First-principles data

a shorted capacitor of wurtzite AlN (0001) between Pt(111) electrodes, 8 cation planes thick, fcc Pt strained to fit the film, single domain, with 1/3 F added for each outermost cation at its top interface, polarized away from the top interface
functional: r2SCAN+rVV10
remark: not checked against measurements; an interface reacted
internal electric field along the film normal (positive along the polarization): 2.7 MV/cm

amorphous In$_3$GaZn$_2$O$_8$ with an amorphous Al$_2$O$_3$ overlayer, O atom (bonded to 1 N at 1.39 Å and 2 Ga at 1.92 to 2.02 Å; bonded to the added N; 1.9 Å into the amorphous In3GaZn2O8 from the interface) at an O vacancy with added NH (charge +6; 0.6 Å into the amorphous In3GaZn2O8 from the interface) in a stack
functional: DFT-HSE06
remark: one small model of the interface; includes a wider rearrangement of the stack; an unsure alignment; atoms move off their sites; the passivant doesn't stay bonded at the defect
IAO-derived net atomic charge q(O) in the ground state: -0.44 e

the reaction Ti(CH3)Cl3* → TiCl3* + CH3* on Si-terminated C54-TiSi2(111) precovered with 17.6 H per nm², 1.36 nm² cell
functional: harmonic transition-state theory on optB88-vdW//rev-vdW-DF2
remark: the same calculation in rev-vdW-DF2 missed its lab check on clean surfaces' barriers; the layer has a lower arrangement that the search missed; the barrier may be far too high, as the path may not begin at the reactant's lowest pose; the surface itself rearranges; the layer rearranges into a higher form than its reference, and a lower one may exist; the search may have missed a lower arrangement of the layer; may include a further rebuilding of the surface; only an estimate, as no saddle converged; may be too fast, as any rise to the separated fragments isn't counted
log10(s$_r$) at 300 °C, with s$_r$ the reactive sticking coefficient without blocking by the layer: -8.3

hafnon (HfSiO$_4$), N replacing O complexed with H at an interstitial site, charge +2, atom: N with 1 H at 1.03 Å, 1 O at 1.51 Å, 1 Si at 1.83 Å and 1 Hf at 2.20 Å, part of the defect
functional: r2SCAN ΔSCF
remark: such values missed their lab check
N 1s core-level shift with respect to N_O in the -1 charge state: 6.65 eV
initial-state contribution to the N 1s core-level shift relative to substitutional N on the O site in charge state -1: 6.16 eV
final-state relaxation contribution to the N 1s BE shift (reference: N on the O sublattice at charge -1): 0.49 eV

4H-SiC, Mg replacing Si complexed with S replacing C, 4H polytype, charge +1, spin 1/2, on the quasi-cubic site of C and the quasi-cubic site of Si, about C1 symmetry, nucleus: Si with 4 C at 1.87 to 1.91 Å, 1.87 Å from the atom with the most spin
functional: DD-PBE0 on HSE06 geometries
remark: the isotropic part lacks core polarization
²⁹Si a$_{iso}$: 21.2 MHz
b(²⁹Si) (A∥ = a + 2b): 0.25 MHz

amorphous Ga2O3, O atom (bonded to 4 Ga; to 3 Ga without the defect; 2.60 Å from the defect) at an O vacancy holding two H (charge +2; as one H on metal and a hydroxyl; the missing O was bonded to 3 Ga; nearest metals Ga at 1.8 Å, Ga at 1.8 Å, Ga at 2.3 Å, Ga at 2.9 Å and Ga at 3.3 Å)
functional: LAK on r2SCAN geometries
remark: such values missed their lab check; a learned potential made the glass
¹⁷O C_Q: -3.61 MHz

one Ta atom on free-standing pristine monolayer 1H-MoS2, at 6% biaxial tension
functional: r2SCAN+rVV10
remark: this method missed its lab check
E$_b$ at the lowest-energy site, relative to the free atom (positive = bound): 6.81 eV
adsorption energy at the most stable site relative to bulk Ta, negative if more stable than the bulk: 1.49 eV

Al4Sb3As (P-43m), Pb on Al's site, an ordered alloy
functional: DFT-HSE06
remark: this method missed its lab check on levels
full width at half maximum of the emission band at 300 K for hole capture at charge 0: 0.22 eV

AlH$_3$(N(CH$_3$)$_3$)* on Al-terminated NiAl(100)
functional: rev-vdW-DF2
remark: this method missed its lab check
E$_{ad}$ (negative = bound): -2.79 eV
E$_f$ (vs. Al(s), CH$_4$(g), NH$_3$(g), H$_2$(g)): -0.18 eV

RhCl(CO)(a) → RhCl(a) + CO(a) on the rhodium (100) surface
functional: harmonic transition-state theory on r2SCAN+rVV10//rev-vdW-DF2
remark: the same calculation in rev-vdW-DF2 missed its lab check on barriers
200 °C forward rate constant, log10(k/s⁻¹): 9.1
300 °C forward rate constant, log10(k/s⁻¹): 9.8
400 °C forward rate constant, log10(k/s⁻¹): 10.3
300 °C reverse rate constant per site at unit coverages, log10(k/s⁻¹): 11.0

formation of P(O)(OH)$_2$(OGeH(SiH$_3$)$_2$) and H$_2$O from H$_3$PO$_4$ and GeH(OH)(SiH$_3$)$_2$ in water, undissociated species, c = 1 mol/L, pure H2O as implicit solvent only
functional: PBE0-D3(BJ)/SMD//B3LYP-D4
remark: checked against only a few measurements
reaction free energy at 25 °C: -13.7 kJ/mol

w-AlN, Hf replacing Al complexed with Zn replacing Al, spin-1/2 center with charge +1, near-Cs symmetry
functional: DD-PBE0 on HSE06 geometries
N↑ − N↓ summed over all Al atoms: 0.00 electrons
N↑ − N↓ summed over all Hf atoms: 0.00 electrons
N↑ − N↓ summed over all N atoms: 0.95 electrons
N↑ − N↓ summed over all Zn atoms: 0.05 electrons

Nb4N3 (I4/mmm), Ca on Nb's site, the lowest of the inequivalent sites, rich limits set by the pure elements or spontaneous vacancies, ignoring other compounds
functional: RPBE on r2SCAN geometries
remark: not checked against measurements
solution energy of Ca under Nb-rich conditions, relative to bulk Ca: 0.47 eV
solution energy of Ca under N-rich conditions, relative to bulk Ca: -0.90 eV

clean (110) surface of In$_{0.5}$Ga$_{0.5}$As, surface Ga atom (bonded to 3 As, and to Cl of the adsorbate; 0.4 Å below the adsorbate-free surface's top heavy atom) beside reacted SiH2Cl2 (split into ClH2Si (on As) and Cl (on Ga)), areal coverage of 0.69 per square nanometer
functional: r2SCAN on r2SCAN+rVV10 geometries
remark: the alloy is an ordered stand-in; other products may be lower
initial-state Bader charge of Ga (no core hole): 0.94 e
Bader charge on core-ionised Ga, counting the hole's positive charge: 0.93 e

amorphous InGaZnO4 with 6.9 OH per nm², band of the antisymmetric deformation of CH3 bonded to Sn (6 modes per cell) at the reacting site before the step O-SnMe3* + H2O → O-SnMe2(OH)* + CH4 (earlier: SnMe4 binds at O-H and loses Me as CH4), 1.2 nm² cell
functional: DFT-PBEsol
remark: such values missed their lab check in r2SCAN+rVV10; one small patch, and a learned potential made the glass
harmonic freq. (intensity-weighted avg.): 1378 cm⁻¹

InAlP2 (P-4m2), Hf on In's site, in the growth that favours it most, with chemical potentials relative to the elements of -2.71 eV for Hf and -0.6 eV for In
functional: r2SCAN with HSE06 band edges
remark: not checked against measurements
ΔE$_f$(q = +1) with the Fermi energy at the VBM: 0.79 eV
formation energy for E$_F$ in the middle of the band gap: 1.93 eV